First-principles data

[DFT (r2SCAN)] monoclinic NdGaGe2O7 in P2_1/c: average Bader volume of Nd = 15.7 Å^3, average Bader volume of Ga = 8.0 Å^3, average Bader volume of Ge = 7.8 Å^3, average Bader volume of O = 14.0 Å^3
[DFT (r2SCAN)] tetragonal MgIrPd2B in P4/mmm: average Bader volume of Mg = 5.8 Å^3, average Bader volume of Ir = 21.9 Å^3, average Bader volume of Pd = 18.4 Å^3, average Bader volume of B = 5.8 Å^3
[DFT (r2SCAN)] hexagonal K3GdTe2O9 in P6_3/mmc: average Bader volume of K = 18.7 Å^3, average Bader volume of Gd = 14.4 Å^3, average Bader volume of Te = 8.7 Å^3, average Bader volume of O = 15.5 Å^3
[r²SCAN+rVV10] trigonal Ta2WTe2Se4 in P3m1: average Bader volume of Ta = 14.1 Å^3, average Bader volume of W = 16.5 Å^3, average Bader volume of Te = 30.8 Å^3, average Bader volume of Se = 27.8 Å^3
[r²SCAN+rVV10] monoclinic Fr2SnTe2Se in C2/m: average Bader volume of Fr = 46.6 Å^3, average Bader volume of Sn = 24.1 Å^3, average Bader volume of Te = 57.6 Å^3, average Bader volume of Se = 42.1 Å^3
[r²SCAN+rVV10] Cs2BeBr4 in P21/m: average Bader volume of Cs = 38.6 Å^3, average Bader volume of Be = 2.1 Å^3, average Bader volume of Br = 41.6 Å^3
[r²SCAN+rVV10] orthorhombic Ca2Zn3Bi4 in Cmce: average Bader volume of Ca = 15.7 Å^3, average Bader volume of Zn = 18.1 Å^3, average Bader volume of Bi = 36.9 Å^3
[DFT (r2SCAN)] hexagonal YPdIn in P-62m: average Bader volume of Y = 16.0 Å^3, average Bader volume of Pd = 25.4 Å^3, average Bader volume of In = 23.9 Å^3
[r²SCAN+U] tetragonal Ca2NiF6 in P4_2/mnm: average Bader volume of Ca = 11.8 Å^3, average Bader volume of Ni = 9.1 Å^3, average Bader volume of F = 15.7 Å^3
[DFT (r2SCAN)] monoclinic FeRh2Se4 in Cm: average Bader volume of Fe = 11.0 Å^3, average Bader volume of Rh = 15.4 Å^3, average Bader volume of Se = 21.6 Å^3
[DFT (r2SCAN)] triclinic Ag3Al7 in P-1: average Bader volume of Ag = 20.2 Å^3, average Bader volume of Al = 14.6 Å^3
[r²SCAN+rVV10] Na2LiInI6 in R3: average Bader volume of Na = 9.7 Å^3, average Bader volume of Li = 4.3 Å^3, average Bader volume of In = 17.8 Å^3, average Bader volume of I = 51.6 Å^3
[DFT (r2SCAN)] Zr5Zn4Si4 in I4/m: average Bader volume of Zr = 15.7 Å^3, average Bader volume of Zn = 14.8 Å^3, average Bader volume of Si = 20.8 Å^3
[DFT (r2SCAN)] tetragonal Ti3Pd5 in P4/mmm: average Bader volume of Ti = 9.8 Å^3, average Bader volume of Pd = 18.7 Å^3
[r²SCAN+rVV10] monoclinic C13H15N3O3 in Cc: average Bader volume of C = 8.9 Å^3, average Bader volume of H = 5.2 Å^3, average Bader volume of O = 16.9 Å^3, average Bader volume of N = 15.2 Å^3
[DFT (r2SCAN)] orthorhombic LaAg2Zn in Cmcm: average Bader volume of La = 24.1 Å^3, average Bader volume of Ag = 24.0 Å^3, average Bader volume of Zn = 17.7 Å^3